Computed values

Ca2Pd2Cu (Immm, no. 71) by r2SCAN → electronic DOS in a window of about ±0.2 eV centered on the Fermi energy 0.313 states/eV per atom